Crystal, System, Functional, Remark, Reactive adsorption energy from the gas (negative if exothermic) [eV]
"CH2 adsorbed on Ir(111), with a quarter layer of O in fcc hollows (2×2)", "coverage 0.98 per nm², reacted: split into CH (on Ir and O) and H (on Ir), 1 C-H bond opened", rev-vdW-DF2, not checked against measurements; other products may be lower, -4.72